Computed values

compound & case & functional & remark & result \\
\hline
ligand dissociation step Al(CH3CH(CH2)CH3)2L* → Al(CH3CH(CH2)CH3)L* + CH3CH(CH2)CH3* (L = N,N'-dimethylacetamidinate) on Al/Sc-terminated Al3Sc(111) & Me-amd: N,N'-dimethylacetamidinate & rev-vdW-DF2 & - & r(Al···C) of the scissile bond in the transition structure 2.89 Å; modulus of the imaginary harmonic frequency of the transition structure on a rigid slab 93 cm^-1; Q_ads^TS (Bader, net) -1.40 e; change in forward activation energy on including zero-point energy -0.04 eV \\
Al(C2H5)2F* → Al(C2H5)F* + C2H5* on Al/Co-terminated CoAl(110) & - & rev-vdW-DF2 & - & r(Al···C) of the scissile bond in the transition structure 2.45 Å; modulus of the imaginary harmonic frequency of the transition structure on a rigid slab 72 cm^-1; Q_ads^TS (Bader, net) -0.07 e; change in forward activation energy on including zero-point energy -0.02 eV \\
*AlH(CH3)2Cl + *RuCl3 → *Ru(CH3)Cl3 + *AlH(CH3)Cl on Al-terminated RuAl(100) & - & rev-vdW-DF2 & the barrier may be too low, as DFT didn't follow the whole path & r(Al···C) of the scissile bond in the transition structure 3.03 Å; r(C···Ru) of the newly forming bond in the transition structure 2.13 Å; modulus of the imaginary harmonic frequency of the transition structure on a rigid slab 90 cm^-1; Q_ads^TS (Bader, net) -2.49 e; change in forward activation energy on including zero-point energy 0.06 eV \\
*AlH(CH3)2F + *TaF4 → *Ta(CH3)F4 + *AlH(CH3)F on Al-terminated Al3Ta(110) & - & rev-vdW-DF2 & - & r(Al···C) of the scissile bond in the transition structure 2.19 Å; r(C···Ta) of the newly forming bond in the transition structure 2.45 Å; modulus of the imaginary harmonic frequency of the transition structure on a rigid slab 298 cm^-1; Q_ads^TS (Bader, net) -2.75 e; change in forward activation energy on including zero-point energy 0.01 eV \\
Al(CH3)3Cl(ads) + Ti(CH3)Cl2(ads) → Ti(CH3)2Cl2(ads) + Al(CH3)2Cl(ads) on Al-terminated γ-TiAl(110) & - & rev-vdW-DF2 & the saddle is only one stage's, and another may be higher; DFT didn't follow the whole path & r(Al···C) of the scissile bond in the transition structure 2.49 Å; r(C···Ti) of the newly forming bond in the transition structure 3.18 Å; modulus of the imaginary harmonic frequency of the transition structure on a rigid slab 42 cm^-1; Q_ads^TS (Bader, net) -1.93 e; change in forward activation energy on including zero-point energy -0.02 eV \\
reaction AlH(EtCp)* → AlH* + (EtCp)* on Al/Ir-terminated IrAl(110) & - & rev-vdW-DF2 & - & r(Al···C) of the scissile bond in the transition structure 2.51 Å; modulus of the imaginary harmonic frequency of the transition structure on a rigid slab 133 cm^-1; Q_ads^TS (Bader, net) 0.68 e; change in forward activation energy on including zero-point energy -0.02 eV \\
Al(CH3CH(CH2)CH3)3Cl* + Ti(CH3)Cl2* → Al(CH3CH(CH2)CH3)2Cl* + Ti(CH3CH(CH2)CH3)(CH3)Cl2* on the Al-terminated Al3Ti(110) surface & - & rev-vdW-DF2 & - & r(Al···C) of the scissile bond in the transition structure 2.37 Å; r(C···Ti) of the newly forming bond in the transition structure 2.38 Å; modulus of the imaginary harmonic frequency of the transition structure on a rigid slab 174 cm^-1; Q_ads^TS (Bader, net) -1.70 e; change in forward activation energy on including zero-point energy 0.04 eV \\
reaction Al(CH3CH(CH2)CH3)2Cl* → Al(CH3CH(CH2)CH3)Cl* + CH3CH(CH2)CH3* on Al-terminated θ-CuAl2(001) & - & rev-vdW-DF2 & - & r(Al···C) of the scissile bond in the transition structure 2.61 Å; modulus of the imaginary harmonic frequency of the transition structure on a rigid slab 64 cm^-1; Q_ads^TS (Bader, net) -0.61 e; change in forward activation energy on including zero-point energy -0.01 eV \\
the reaction Al(CH3)3* → Al(CH3)2* + CH3* on Al/Ni-terminated NiAl(110) & - & rev-vdW-DF2 & - & r(Al···C) of the scissile bond in the transition structure 2.90 Å; modulus of the imaginary harmonic frequency of the transition structure on a rigid slab 83 cm^-1; Q_ads^TS (Bader, net) 0.09 e; change in forward activation energy on including zero-point energy -0.03 eV \\